PBE+D3(BJ) gives CuBiSe2 (Pmmn) an average volume per atom of 23 A^3/atom. PBEsol predicts that monoclinic ScTaO4 (Pc) (under 6 GPa pressure) has an a of 4.937 Å, a cell length b of 5.066 Å, a cell parameter along the c axis of 5.040 Å, a density of 7.726 g/cm3, a mean distance to the closest neighbouring atom of 1.991 Å and a min. Sc–1NN distance of 2.035 Å.